{"formula": "NaLaAsI", "sg": "P4/mmm", "xc": "PET-OMat-S (machine-learned potential)", "lowest optical phonon at the zone centre (negative if imaginary) [cm⁻¹]": -28.07}